Calculated properties

Within ωB97X-D3(BJ), gaseous CO(OH)2 (name: carbonic acid) is found to have a Hirshfeld charge per OH group of 0.04 e, a C partial atomic charge (Hirshfeld) of 0.25 e and a Hirshfeld charge of the O atom with no attached H of -0.32 e.